Computed values

According to DFT-r2SCAN, monoclinic Mn2Pd3Au4 [C2/m] has a plasma frequency of 4.35 eV, a rms Fermi velocity of 6.35 ×10⁵ m/s, a resistivity times mean free path of 17.4 ×10⁻¹⁶ Ω m², a lowest plasma frequency of 3.93 eV, a highest plasma frequency of 4.64 eV and a resistivity times mean free path along best axis of 15.5 ×10⁻¹⁶ Ω m². According to DFT-r2SCAN, monoclinic Y2Rh2In3 [C2/m] has a plasma frequency of 3.87 eV, a rms Fermi velocity of 5.23 ×10⁵ m/s, a resistivity times mean free path of 18.4 ×10⁻¹⁶ Ω m², a lowest plasma frequency of 3.38 eV, a highest plasma frequency of 4.17 eV and a resistivity times mean free path along best axis of 15.4 ×10⁻¹⁶ Ω m². According to DFT-r2SCAN, monoclinic Ba8IrPt2 [C2/m] has a plasma frequency of 2.25 eV, a rms Fermi velocity of 3.76 ×10⁵ m/s, a resistivity times mean free path of 37.9 ×10⁻¹⁶ Ω m², a lowest plasma frequency of 2.04 eV, a highest plasma frequency of 2.57 eV and a resistivity times mean free path along best axis of 28.0 ×10⁻¹⁶ Ω m². At the DFT-r2SCAN level, monoclinic La8Zn2Ge [C2/m] shows a plasma frequency of 2.16 eV, a rms Fermi velocity of 2.38 ×10⁵ m/s, a resistivity times mean free path of 27.8 ×10⁻¹⁶ Ω m², a lowest plasma frequency of 1.85 eV, a highest plasma frequency of 2.51 eV and a resistivity times mean free path along best axis of 23.1 ×10⁻¹⁶ Ω m².